When interstitial O in amorphous InGaZnO4 of low density (5.24 g/cm³) (at a site where it rests at charge 0 as a peroxide ion, with O bonded to Ga at 1.99 Å, In at 2.21 Å, and O bonded to Zn at 2.07 Å, In at 2.25 Å, Zn at 2.29 Å) is calculated with HSE (remark: a learned potential made the glass; not checked against measurements, and a related check on crystals missed; a single hole may be bound too weakly; one site in one model; includes a lasting rearrangement of the glass; a lower form of another sort isn't counted), the effective U parameter (correlation energy) is -1.59 eV.